Simulation summary

Li₄NH (lithium nitride hydride) (space group I4₁/a, No. 88), (001) surface plane, 9.8 Å thin film; DFT (r2SCAN); E_vac − E_CBM: 1.19 eV